Calculated properties

Q: What does r2SCAN meta-GGA give for Sc₃Mg₄Al (space group Immm)?
A: The EFG V_zz (Al) is -0.70 ×10²¹ V/m², the EFG asymmetry parameter η at the Al site is 0.53, the abs(C_Q) for Al is 2.48 MHz and the max. NQR freq. (Al) is 0.710 MHz.

Task: estimate the r2SCAN + SOC result for Mn₄AuGaC₂ (space group P6̄m2).
Answer: magnetocrystalline anisotropy coefficient -0.91 MJ/m³ and MAE -0.13 meV per magnetic atom

Q: What does r2SCAN meta-GGA give for RbCa2Nb3O10 (space group P4/mmm)?
A: The elastic tensor component C11 is 291 GPa, the elastic tensor component C12 is 36.0 GPa, the elastic tensor component C13 is 46.7 GPa, the elastic tensor component C33 is 122 GPa, the elastic tensor component C44 is 6.5 GPa and the elastic tensor component C66 is 65.1 GPa.

Task: estimate the r2SCAN meta-GGA result for YMgRh₄Sb₂ (space group R3̄m).
Answer: Bader volume averaged over Y sites 14.9 Å3, Bader volume averaged over Mg sites 4.9 Å3, Bader volume averaged over Rh sites 20.1 Å3 and Bader volume averaged over Sb sites 19.7 Å3

Q: What does r2SCAN+U shifted to the HSE06 gap give for FeInF₃ (space group I4/mcm)?
A: The refractive index in the long-wavelength limit is 1.92, the high-frequency relative permittivity is 3.67, the refractive index at a wavelength of 589 nm is 1.99, the long-wavelength birefringence is 0.011, the birefringence (λ = 589 nm) is 0.016 and the Abbe's number is 16.

Task: estimate the r2SCAN meta-GGA result for ZnSn(SO₄)₂ (space group R3̄).
Answer: calculated E_gap 4.58 eV

Q: What does r2SCAN meta-GGA give for Ca₃ReO₆ (space group P2₁/c)?
A: The dE_g/dP is 1.9 meV/GPa, the calculated volumetric deformation potential of the energy gap is -0.25 eV, the d(log moment)/d(log volume) is 0.96 and the bulk modulus −V(∂P/∂V) is 128 GPa.

Task: estimate the r2SCAN meta-GGA result for Mg₂ZrAl (space group P4/mmm).
Answer: avg. Bader charge (Zr) -0.18 e and avg. Bader charge (Al) -2.10 e